| crystal | system | method | remark | result |
|---|---|---|---|---|
| a-HfO2 with an OH site density of 6.7 sites/nm² | reaction O-H* + GaMe3 → O-GaMe2* + CH4 (GaMe3 = trimethylgallium) at a full inhibitor layer of (dimethylamino)trimethylsilane (bound by SiMe3(NMe2) + H* → SiC3H9* + C2H7N; 2.5 per nm²), 1.19 nm² cell | r2SCAN+rVV10 | one patch of a glass that a learned potential made | Bader net atomic charge of the reacting H at the saddle point 0.47 e; Bader net atomic charge of the reacting Ga at the saddle point 1.46 e; Bader net atomic charge of the reacting C at the saddle point -0.48 e |
| wurtzite CoO(0001) with 5.7 bridging OH per nm² (a model of cobalt's native oxide) | reaction O-H* + HfCp(NMe2)3 → O-Hf(NMe2)3* + CpH (HfCp(NMe2)3 = (cyclopentadienyl)tris(dimethylamido)hafnium), 1.40 nm² cell | r2SCAN+rVV10 | - | Bader net atomic charge of the reacting H at the saddle point 0.34 e; Bader net atomic charge of the reacting Hf at the saddle point 2.55 e |